## Rh(Me-amd)(CO)2* -> Rh(CH3NC(CH3)NCH2)(CO)2* + H* on Rh(111) with 23.5×10¹⁴ B cm⁻² preadsorbed, 1.57 nm² cell, Me-amd: N,N'-dimethylacetamidinate
harmonic transition-state theory on r²SCAN+rVV10//rev-vdW-DF2 results
remark: the same calculation in rev-vdW-DF2 missed its lab check on clean surfaces' barriers; the surface itself rearranges; an adsorbed state may be short-lived; the layer has a lower arrangement that the search missed; the search may have missed a lower arrangement of the layer; the slab's lower magnetic state isn't used
log10 of the forward rate coefficient in s⁻¹ at 200 °C: 9.4
log10 of the forward rate coefficient in s⁻¹ at 300 °C: 10.0
log10 of the forward rate coefficient in s⁻¹ at 400 °C: 10.4

## gallium phosphide GaP, substitutional Sn impurity at the P site, total magnetic moment 1 μB for q = 0 and 0 μB for q = -1
HISS results
remark: from an extrapolated curve; such barriers missed their lab check, and real ones can be far lower
ΔEb for electron capture, q = 0 (classical, from potential energy curves along the configuration coordinate): 1.79 eV
ΔEb for hole capture, q = -1 (classical, from potential energy curves along the configuration coordinate): 0.27 eV

## bixbyite In2O3 [Ia-3], La on In's site, C2-symmetric In site, charge +2
r²SCAN results
off-centre shift of lanthanum relative to the lattice site: 0.21 Å

## gas-phase dissociation Mg(OH)(dmap)⁺ (rearranged) → Mg(OH) + dmap⁺ (rearranged), dmap: 1-dimethylamino-2-propoxo
ωB97M-V//ωB97X-D3(BJ) results
remark: not checked against measurements
reaction energy for dissociation at 0 K: 1.17 eV

## the reaction RhCl(CO)2* → RhCl(CO)* + CO* on Al/Rh-terminated RhAl(110) precovered with 15.8 Al per nm², 1.01 nm² cell
harmonic transition-state theory on r²SCAN+rVV10//rev-vdW-DF2 results
remark: the same calculation in rev-vdW-DF2 missed its lab check on clean surfaces' barriers; the surface itself rearranges; a bond is so stretched that an adsorbate may be little more than its pieces; an adsorbed state may be short-lived; it may split as it lands; the barrier may be far too high, as the path may not begin at the reactant's lowest pose; the saddle has no imaginary mode on a rigid slab; may be too fast, as any rise to the separated fragments isn't counted
log10 of the forward rate coefficient in s⁻¹ at 200 °C: 11.0
log10 of the forward rate coefficient in s⁻¹ at 300 °C: 11.2
log10 of the forward rate coefficient in s⁻¹ at 400 °C: 11.4

## tetragonal tungsten silicide WSi2 [I4/mmm], Be diffusing by the vacancy mechanism, Si-site species + V_Si pair, chemical-potential range cut off by elemental precipitation or spontaneous vacancies, stability against other compounds not imposed
PBEsol on r²SCAN geometries results
remark: the same calculation in r2SCAN missed its lab check; may not be converged with the cell's size; diffusion in real samples may be far faster
Ea for diffusion, equilibrium cv, W-rich: 2.68 eV
Ea for diffusion, equilibrium cv, Si-rich: 3.35 eV

## c-BN:Mg (F-43m) with Mg_B on 6.25% of B sites, 5.3×10²¹ cm⁻³, neutral dopants on a regular lattice, r2SCAN cell of the dopant-free crystal, SOC off
HSE06 on r²SCAN geometries results
remark: not checked against measurements
ΔE on doping of the lowest split VBM level: -1.044 eV
weight of the lowest split VBM level in the spectral function: 20 %
shift caused by doping in the second lowest of the levels split from the top of the valence band: 0.497 eV
spectral weight carried by the second-lowest component of the split valence band maximum: 74 %

## rock-salt MgO with 4 Be for Mg in 16 formula units, one quasi-random cell, (001) film clamped to the lattice of NbN, space group P1, pseudocubic axes a ≤ b
r²SCAN+rVV10 results
remark: not checked against measurements; the rock-salt cell is far from its ideal form
max(abs(α − 90°), abs(β − 90°), abs(γ − 90°)): 1.7 degrees

## SiO2(101) (α-cristobalite, 4.9 single silanols/nm²), reaction Si-O-H* + SiCl4 → Si-O-SiCl3* + HCl (next cycle's ligand exchange; following O-H* + SiCl4 → O-SiCl3* + HCl and then O-SiCl3* + H2O → O-SiCl2(OH)* + HCl and then O-SiCl2(OH)* + H2O → O-SiCl(OH)2* + HCl and then O-SiCl(OH)2* + H2O → O-Si(OH)3* + HCl; the grafted Si is bonded to one O of the surface), slab area 1.63 nm² per cell
r²SCAN+rVV10 results
E_HOMO (slab, vs. vacuum, after reaction, any gas product removed): -8.27 eV
slab LUMO energy relative to vacuum after the reaction step (any gaseous product removed): -1.78 eV
net change over the step in the simulation cell's out-of-plane dipole (positive outwards, initial surface to final surface, any gas-phase product removed): -0.27 e Å

## W-substituted Zn2SnO4 (P4122) (6.25% Sn-site substitution, [W] = 7.7×10²⁰ cm⁻³), neutral dopants on a regular lattice, r2SCAN cell of the dopant-free crystal, SOC off
LAK on r²SCAN geometries results
remark: the same calculation in HSE06 missed its lab check; dopant states pin the Fermi level, so the carrier count is an estimate
Burstein–Moss shift of the undoped host at the same electron concentration in the rigid-band approximation: 0.827 eV
rigid-band conductivity effective mass of the pure host at the same free-electron density: 0.381 m_0
unscreened plasma energy of the undoped host in the rigid-band approximation at the same electron concentration: 1.49 eV

## a-InGaO (In:Ga = 3:1), O atom (neighbours Ga at 1.96 Å (which has 4 O), Ga at 1.97 Å (4 O), In at 2.17 Å (4 O); 2.24 Å from the defect) at an O vacancy (charge +2; the missing O was bonded to 3 In and 1 Ga; nearest metals Ga at 2.0 Å, In at 2.3 Å, In at 2.7 Å, In at 2.8 Å and In at 3.1 Å)
LAK on r²SCAN geometries results
remark: such values missed their lab check; a learned potential made the glass; the sign means little, as η is near 1
nuclear quadrupole coupling constant C_Q of ¹⁷O: 4.73 MHz
EFG asymmetry parameter η: 0.96

## the transition state of the gas-phase ligand exchange SiH(CH3)2(N(CH3)2) + Al(CH3)3 → Si(CH3)3(N(CH3)2) + AlH(CH3)2, singlet path
ωB97X-D3(BJ) results
Si···H separation in the bond undergoing cleavage: 1.59 Å
Mayer bond order for the Si-H bond being cleaved: 0.71
Al···C separation in the bond undergoing cleavage: 2.23 Å
Mayer bond order for the Al-C bond being cleaved: 0.41
length of the developing silicon–carbon bond: 2.04 Å
MBO(Si···C) for the bond being formed: 0.84

## cubic Ag [Fm-3m], substitutional Ni, 108-atom host supercell
r²SCAN results
Ni Bader charge: 0.06 e
minimum Ni-Ag distance: 2.84 Å
off-centre shift of nickel relative to its lattice site: 0.00 Å
number of atoms in the first coordination shell around Ni: 12
relaxation volume: -8.0 Å3
isotropic part of the elastic dipole tensor: -5.2 eV

## bimolecular gas-phase exchange In(C2H5)F2 + Zn(C2H5)2 → In(C2H5)2F + Zn(C2H5)F
transition-state theory with Eckart tunneling on r²SCAN-D4//ωB97X-D3(BJ) results
remark: not checked against measurements; overstated, as the saddle lies below the reactants; the pair may be trapped as a complex
log10 of the bimolecular rate constant in cm³/(molecule·s) at 100 °C (high-pressure limit): -9.6
log10 of the bimolecular rate constant in cm³/(molecule·s) at 200 °C (high-pressure limit): -10.3
log10 of the bimolecular rate constant in cm³/(molecule·s) at 300 °C (high-pressure limit): -11.2
log10 of the bimolecular rate constant in cm³/(molecule·s) at 400 °C (high-pressure limit): -11.9

## a-InGaO (In:Ga = 1:5), O atom (bonded to 3 Ga; 2.97 Å from the defect) at an O vacancy (charge 0; the missing O was bonded to 3 Ga; nearest metals Ga at 1.5 Å, Ga at 1.6 Å, Ga at 2.1 Å, Ga at 3.3 Å and Ga at 3.4 Å)
HSE06 on r²SCAN geometries results
remark: such values missed their lab check; a learned potential made the glass
nuclear quadrupole coupling constant C_Q of ¹⁷O: 5.67 MHz

## (10-10) slab in vacuum with 6 cation layers cleaved from bulk wurtzite GaN (space group P6_3mc), bare 2×1 supercell of 33 Å² with 1 Al substituting for Ga, dopants in cation layer 2 from the surface
r²SCAN on r²SCAN+rVV10 geometries results
remark: the same calculation in r2SCAN+rVV10 missed its lab check
segregation energy E_seg relative to the slab centre (negative = favourable): 0.002 eV per Al